First-principles data

formula & space group & functional & ΔE$_{f}$ [eV/atom] \\
\hline
CuHfMoZr & F$\bar{4}$3m & DFT-r2SCAN & -0.08 \\